At the HSE level, ordered Ba0.5Ca0.5H2 in P21/m shows a computed least direct gap of 4.00 eV and a computed band gap with spin-orbit coupling of 3.14 eV. According to HSE, MgBeF4 in I41/a has a computed least direct gap of 9.98 eV, a density of 3.26 g/cm³ and an energy above competing phases of 108 meV/atom. At the HSE level, Ba3W2O9 in R-3c shows a computed least direct gap of 5.08 eV and a computed band gap with spin-orbit coupling of 4.98 eV. At the r2SCAN+rVV10 level, Sb2P3N7 in P-421m shows a computed least direct gap of 2.11 eV. At the HSE level, BaSr2ONF in Pnma (no spin) shows a computed least direct gap of 2.47 eV and a density of 5.10 g/cm³. At the HSE level, TiTa2V2O10 in P-421m shows a computed least direct gap of 2.76 eV, a density of 6.82 g/cm³ and an energy above competing phases of 9 meV/atom. At the r2SCAN+U level, Bi6Mg16O25 in C2/m shows a computed least direct gap of 1.45 eV. According to HSE, double perovskite Ba2YBiO6 in Fm-3m has a computed least direct gap of 3.97 eV and a computed band gap with spin-orbit coupling of 4.01 eV. According to HSE, MgSc4ZrN6 in C2/m has a computed least direct gap of 2.30 eV and a computed band gap with spin-orbit coupling of 1.21 eV. At the HSE level, SiSe2 in I-42d shows a computed least direct gap of 3.33 eV and a computed band gap with spin-orbit coupling of 3.21 eV. In experiments on SiSe2 (phase not stated), the band gap is 2.4 eV. According to HSE06+D3, Cs3LiAg2TeS2 in Cmcm has a computed least direct gap of 1.92 eV, a computed band gap with spin-orbit coupling of 1.89 eV, a density of 5.06 g/cm³ and an energy above competing phases of 39 meV/atom. At the HSE level, Ta2Te2O11 in Pnma shows a computed least direct gap of 2.91 eV. According to HSE, AgSb2O6 in Imma has a computed least direct gap of 0.53 eV. According to HSE, Ba2PbTeO6 in C2/m has a computed least direct gap of 3.95 eV and a computed band gap with spin-orbit coupling of 2.75 eV. At the r²SCAN level, Ba3Ge2Si2Se in I4cm shows a computed least direct gap of 0.84 eV and a computed band gap with spin-orbit coupling of 0.84 eV. At the HSE level, Cs2Ge2SiO7 in C2 shows a computed least direct gap of 5.24 eV. According to r2SCAN+rVV10, BeReON2H in R3m has a computed least direct gap of 2.54 eV. According to r2SCAN+U, Sr2GaV2O9 in P21/m has a computed least direct gap of 1.08 eV. According to HSE, GaTeCl in Pnnm has a computed least direct gap of 3.16 eV and a computed band gap with spin-orbit coupling of 2.91 eV. At the HSE level, SrZnBeO3 in Cc shows a computed least direct gap of 5.00 eV and a computed band gap with spin-orbit coupling of 4.88 eV. According to HSE, pyrochlore Pt2In2O7 has a computed least direct gap of 3.82 eV and a computed band gap with spin-orbit coupling of 3.58 eV. At the HSE level, InAsO4 in Cmcm shows a computed least direct gap of 3.67 eV. At the HSE level, ordered BeSiAs1.5P0.5 in C2 shows a computed least direct gap of 1.67 eV. At the HSE level, K2Pd2Se in I4/mmm shows a computed least direct gap of 1.30 eV and a computed band gap with spin-orbit coupling of 1.17 eV. At the HSE level, ZnS in P42/mnm shows a computed least direct gap of 3.52 eV. In experiments on ZnS (β, F-43m), the band gap is 3.6 eV (0 K). At the r2SCAN+U level, MnVO4 in Cmcm shows a computed least direct gap of 1.32 eV. At the HSE level, Ca6Y2O9 in P-31m shows a computed least direct gap of 5.74 eV. According to HSE, Lu3As5O12 in R3 has a computed least direct gap of 4.99 eV, a computed band gap with spin-orbit coupling of 4.97 eV, a density of 6.33 g/cm³ and an energy above competing phases of 30 meV/atom. At the HSE level, Cu2MoO5 in C2/m shows a computed least direct gap of 3.26 eV, a density of 4.57 g/cm³ and an energy above competing phases of 24 meV/atom. At the HSE level, Ba2Sr4Hf3O10S2 in Cmce shows a computed least direct gap of 3.92 eV. According to HSE, (H3O)Ti2O3(HF)F3·2H2O in P-1 has a computed least direct gap of 3.75 eV. According to HSE, Cu2HgSiSe3S in Cm has a computed least direct gap of 1.11 eV and a computed band gap with spin-orbit coupling of 1.07 eV.